Calculated properties

Compound & Space group & Method & Remark & Energy of mixing from Ti3InO and Sn3InO in the Pm-3m structure [meV/atom] \\
\hline
TiSn5In2O2 & I4/mmm & r2SCAN+D3(BJ) & doubtful: the cell and its end members may not have kept one structure & 14.19 \\